Computed values

- CrTaO<sub>4</sub> (space group #109), (110) surface, 9.3 Å thick film: PBEsol net magnetic moment 0.50 μB/atom
- 2H-VS<sub>2</sub>: r2SCAN net magnetic moment 0.31 μB/atom
- TiAuAg<sub>2</sub> (space group #123), (110) surface, 7.1 Å thick film: PBEsol net magnetic moment 0.30 μB/atom
- L12 AlFe<sub>3</sub> (space group #221), (111) surface, 6.2 Å thick film: PBE net magnetic moment 1.62 μB/atom
- VP, thin (10-10)-oriented layer, thickness of about 8 Å, with substitution of the outermost P by As: WC (remark: doubtful) net magnetic moment 0.15 μB/atom
- Ni2Ag3 (space group C2/m): revPBE net magnetic moment 0.09 μB/atom
- TaCoMo (space group #156): PBEsol net magnetic moment 0.70 μB/atom
- Fe<sub>4</sub>Ni (space group #69), (010) surface, 4.0 Å thick film: PBE net magnetic moment 2.34 μB/atom
- MoOS (space group #216), (110) surface, 5.9 Å thick film: PBE (remark: doubtful: the cells may differ in a second way, such as a distortion that only some of them made, so their differences needn't come from the stated change) net magnetic moment 0.56 μB/atom
- CuFe (space group #166), (11-20) surface, 6.2 Å thick film: PBEsol (remark: doubtful) net magnetic moment 1.36 μB/atom
- CoF<sub>2</sub> (space group #136), (001) surface, 4.8 Å thick film: PBE+U net magnetic moment 1.00 μB/atom
- Ca<sub>3</sub>MnO<sub>4</sub> (space group #12): PBEsol net magnetic moment 0.62 μB/atom